Simulation summary

Ni3CoSi8 [C2/m, no. 12] (uniaxial strain ∥ [010]: +2%) was studied in LDA, where its mean atomic volume equals 13 A^3/atom.

Fe4O3F5 [Amm2, no. 38] was studied in r²SCAN, where its magnetization M equals 0.1 μB per atom.

Within vdW-DF, scandium orthoaluminate (ScAlO3) [R32, no. 155] (remark: doubtful) is found to have a hole effective mass m_h* harmonically averaged over directions of 1.797 m₀.

Within PBE+D3(BJ), H2TaSbS6 [R3, no. 146] is found to have a formation energy per atom of -0.2 eV atom⁻¹.

Re2S3Se [P3m1, no. 156] was studied in PBE+D3(BJ), where its DOS within ~0.2 eV of E_F equals 0.768 states/eV per atom.

Within GGA-PBE, Zn2Ni5Fe3 [P4/mmm, no. 123] is found to have a magnetization M of 1.0 μB per atom.

Within GGA-PBE, cubic boron nitride (+2.4% uniaxial deformation along [110], cell otherwise fixed) is found to have a static dielectric constant ε_0 of 7. Measurements on unstrained BN (zincblende, F-43m) find a static permittivity of 7.1.

Within PBE+D3, Al4SbAs3 [P-43m] is found to have an elastic modulus C44 of 48.85 GPa, a polycrystalline Poisson's ratio ν (Hill average) of 0.253, a theoretical Vickers hardness (H_v, empirical model) of 5.738 GPa, a longitudinal wave velocity of the polycrystalline aggregate of 5.501 km s⁻¹, a polycrystalline shear wave velocity of 3.162 km s⁻¹ and a θ_D from elastic constants of 358.4 K.

A two-dimensional crystal of SbAlSe2Te was studied in HSE (remark: doubtful), where its IP equals 5.2 eV.

A two-dimensional crystal of Ge5SiP6 (+4.8% in-plane biaxial strain) was studied in GGA-PBEsol, where its CBM depth below vacuum equals 4.5 eV.

PtTiSSe3 [P3m1, no. 156] was studied in RPBE, where its DOS within ~0.2 eV of E_F equals 0.309 states/eV per atom.

PtIrGeSi [Pmn21, no. 31] was studied in r²SCAN, where its mean atomic volume equals 15 A^3/atom.